DFT results

When YScInN3 (Cmmm) is calculated with DFT-PBE, the electron band mass is 0.12 m_e.

We ran PBE+D3(BJ) on hexagonal C7PbSi4 (#174) (remark: doubtful: the gap is so narrow that the bands may be inverted) and found that its electron band mass is 0.05 m_e.

When monoclinic InN7Sc4Y2 (#8) is calculated with mBJ, the electron band mass is 0.41 m_e.

When tetragonal AlNbO4 (aluminum niobate) (#119) is calculated with revTPSS (remark: doubtful), the electron band mass is 0.51 m_e.

We ran LAK on trigonal In3N4Sc (#156) and found that its electron band mass is 0.15 m_e.

We ran DFT-PBEsol on rhombohedral AlGa2LuS6 (#146) (ε_biax = +3% in the (0001) plane) and found that its electron band mass is 0.19 m_e.

When unstrained ZnSe (zincblende, F-43m) is measured, the electron mass is 0.17 m_e (300 K, density-of-states). We ran DFT (r2SCAN) on ZnSe (zinc selenide) (ε_biax = +3.6% in the (001) plane) and found that its electron band mass is 0.12 m_e.

When rhombohedral MnO3Zr (#161) is calculated with DFT-PBE (remark: not the ground state), the electron band mass is 2.27 m_e.

When monoclinic ZrTiO4 (zirconium titanate) (#13) (ε_biax = -1% in the (010) plane) is calculated with BLYP, the electron band mass is 0.68 m_e.

We ran TPSS on GeSi2N4 (R3m) (at 4 GPa) and found that its electron band mass is 0.36 m_e.

When PbSiPSb (R3m) is calculated with rev-vdW-DF2, the electron band mass is 0.31 m_e.

We ran DFT-PBE on rhombohedral CaO8Pt3Sr (#160) (-1.6% strain applied along the [11-20] axis) (remark: doubtful: the k-points may have missed a band edge, or a crossing of bands) and found that its electron band mass is 2.24 m_e.